DFT results

[r2SCAN+rVV10] otherwise H-covered 3C-SiC(001)-2×1, reaction H2O(g) → OH* + H* (dissociative adsorption) at the two atoms of one dimer (bare Si and bare Si), 1.52 nm² cell: d(O–Si) at the TS (bond formed) = 1.80 Å, d(H–Si) at the TS (bond formed) = 2.02 Å, TS bond length of the O–H bond that is cleaved = 1.18 Å, lower-bound estimate of the transition structure's imaginary frequency = 1064 cm-1